First-principles data

[r2SCAN+rVV10] alpha-cristobalite SiO2 (101) surface carrying 4.9 × 10¹⁴ single silanols/cm², band of the rock of CH3 bonded to Si (the 2nd highest in wavenumber of 3 such; one mode per cell) at the reacting site after the step O-H* + SiMe3(OEt) → O-SiMe2(OEt)* + CH4, cell covering 1.6 square nanometres (remark: not checked against measurements; the product may have lower forms): IR band intensity per simulation cell (electric field along the surface normal) = 0.2 km/mol
[DFT (PBEsol)] Si(110) surface with all other sites capped by H, band of the bend of SiH bonded to Ge and two Si (2 modes per cell) beside the reacting site before the step BH3(g) → BH2* + H* (at two bonded surface atoms (bare Ge and bare Ge)), cell covering 1.3 square nanometres (remark: not checked against measurements): IR band intensity per simulation cell (electric field along the surface normal) = 0.9 km/mol